Computed values

revPBE predicts that Au (Fm-3m) has a density of states within about 0.2 eV of the Fermi energy of 0.296 states/eV per atom, a mean Fermi speed of 13.21 10⁵ m/s, a G_VRH of 17.74 GPa, a polycrystalline Young's modulus (Hill) of 50.83 GPa, an elastic stiffness constant C11 of 140.2 GPa and an elastic stiffness constant C12 of 119.2 GPa. When it is measured, the shear modulus is 28 GPa (fcc, polycrystal), the Young's modulus is 78.5 GPa (fcc), the C11 is 186 GPa (fcc) and the C12 is 157 GPa (single crystal, 298 K, adiabatic).